First-principles data

1. gaseous SiMe(NMe2)2⁻, singlet, anion of: bis(dimethylamido)(methyl)silicon: ωB97X-D3(BJ) zero-point energy 5.438 eV
2. reaction Ti(CH3CH(CH3)O)* + H* → Ti* + CH3CH(CH3)OH* on N/Ti-terminated TiN(100): rev-vdW-DF2 (remark: the saddle is only one stage's, and another may be higher; DFT didn't follow the whole path) Ti-O distance in the transition state (breaking bond) 2.65 Å, O-H distance in the transition state (forming bond) 0.99 Å, magnitude of the transition state's imaginary frequency (rigid slab) 26 cm-1, net Bader charge on the adsorbate in the transition state 0.71 e, zero-point correction to the forward barrier 0.15 eV